First-principles data

* Ge (P43212), (001) surface, 9.0 Å film, hydrogen-capped: PBE nucleus-to-nucleus film thickness excluding hydrogen atoms 7.462 Å, minimum interatomic distance excluding H atoms 2.443 Å